Simulation summary

r²SCAN+rVV10 with HSE06 band edges predicts that P-4m2 Ga2AsP(001) [zincblende (100)] on F-43m BN(100) has a valence offset (film less substrate) of 0.994 eV and a conduction offset (film less substrate) of -3.04 eV. r²SCAN+rVV10 with HSE06 band edges gives a Cu3NbSe4(110) [P-43m]/ThO2(110) [Fm-3m] stack a valence offset (film less substrate) of 1.76 eV and a conduction offset (film less substrate) of -2.12 eV. r²SCAN+rVV10 with HSE06 band edges predicts that an Au(100) [Fm-3m] contact on Cu2ZnGeSe4(001) [I-42m], coincidence cell 2 (remark: this method failed a lab check: a barrier's change between two metals on one substrate) has an electron barrier of 0.228 eV and a hole barrier of 0.568 eV. r²SCAN+rVV10 gives AgGaS2(103) [I-42d] on a CuInSe2(103) [I-42d] substrate a work of separation of 1.45 J/m², a shortest distance across of 2.30 Å and an interface dipole of 0.678 eV.